Q: What does r²SCAN give for CoPd4Ni2Cu (space group P4mm) (+2% biaxial strain in the (001) plane)?
A: The calculated band gap is 0.0 eV.

Q: What does vdW-DF-cx give for ZrMgLiNaSe4 (space group P2/m) (-1.5% uniaxial deformation along [100])?
A: The calculated band gap is 0.5 eV.

Q: What does r²SCAN give for AgGe2Te3 (space group C2/c) (-2% (010) biaxial strain)?
A: The calculated band gap is 0.0 eV.

Task: estimate the HSE06 result for ordered Cd0.5Hg0.5S (space group R3m).
Answer: calculated band gap 1.1 eV